Simulation summary

Q: What does HSE06//r2SCAN+rVV10 give for the removal of one surface atom as GeBr(g) on mixed H/Br-terminated Ge(111), made from the one-H-per-top-Ge-atom surface by replacing 7.2 H per nm² with Br (surface area of 1.25 nm² per cell) (remark: not checked against measurements; an upper bound)?
A: The E_removal (easiest site found, any ligands from the surface) is 4.44 eV.

Q: What does rev-vdW-DF2//r2SCAN+rVV10 give for the removal of one surface atom as TiF4(g) on fluorinated anatase TiO2(001) (4.7 nm⁻² terminal F) after O→F exchange of 1.6 O nm⁻², 2 F per O (surface area of 1.28 nm² per cell) (remark: not checked against measurements; a rebuilt layer, which a real surface needn't reach; an upper bound)?
A: The E_removal (easiest site found, any ligands from the surface) is 4.22 eV.

Task: estimate the RPBE//r2SCAN+rVV10 result for the removal of one surface atom as SiS(g) on S adsorbed on clean Si(100)-p(2×2) with tilted dimers, 13.5 atoms/nm² (surface area of 1.18 nm² per cell) (remark: not checked against measurements; a rebuilt layer, which a real surface needn't reach; an upper bound).
Answer: E_removal (easiest site found, any ligands from the surface) 3.54 eV

Task: estimate the HSE06//r2SCAN+rVV10 result for the removal of one surface atom as InH(g) on InP (110) surface, bare before adsorption, with 10.9 × 10¹⁴ H atoms/cm² adsorbed (surface area of 1.47 nm² per cell) (remark: not checked against measurements; a rebuilt layer, which a real surface needn't reach; an upper bound).
Answer: E_removal (easiest site found, any ligands from the surface) 2.85 eV